{"formula": "hydroxylated α-cristobalite SiO2(101) (single silanols, 4.9 OH/nm²)", "case": "band of the Si-O stretch of O bonded to Si and Sn (mixed with the Sn-O stretch of O bonded to Si and Sn; one mode per cell) at the reacting site before the step Sn-O-H* + HfCl4 → Sn-O-HfCl3* + HCl (earlier: SnCl4 binds at O-H and loses Cl as HCl, then H2O replaces the grafted group's Cl with OH, releasing HCl (three times)), supercell cross-section 1.6 nm²", "xc": "DFT (PBEsol)", "remark": "such values missed their lab check in r2SCAN+rVV10", "harmonic wavenumber [cm-1]": 1025}